monoclinic zirconia (P2_1/c, no. 14), Cl–Mg defect pair (Cl_O–Mg_Zr), charge 0, spin 1/2, on the O site with 3 Zr at a mean 2.09 Å, about C1 symmetry, nucleus: Zr with 7 O at 2.05 to 2.33 Å, 2.15 Å from the atom with the most spin by DFT-HSE06 (remark: this charge is never the stable one; the isotropic part lacks core polarization) -> axial ⁹¹Zr hyperfine coupling b (A∥ = a + 2b) 0.54 MHz
HfZrO4 (Pc), F on O's site next to F on O's site, polar orthorhombic phase, Hf and Zr in alternate (001) planes, charge -1, spin 1/2, on the O site with 1 Hf and 2 Zr at a mean 2.11 Å and the O site with 1 Hf and 2 Zr at a mean 2.11 Å, about C1 symmetry, nucleus: Zr with 6 O at 2.09 to 2.55 Å and 1 F at 2.14 Å, 3.31 Å from the atom with the most spin by DD-PBE0 on HSE06 geometries (remark: hardly checked against measurements for such a metal; this charge is never the stable one; the orbital term is left out, and may be large; the isotropic part lacks core polarization) -> axial ⁹¹Zr hyperfine coupling b (A∥ = a + 2b) -8.10 MHz